First-principles data

- Cu2InAlO4 in Imm2, +1% biaxial strain in the (100) plane, other dimensions held: DFT-PBE effective mass of electrons 0.51 m₀
- F10TiTlV2 in Fdd2, No. 43: PBE+U maximum atom-resolved spin moment 2.100 μ_B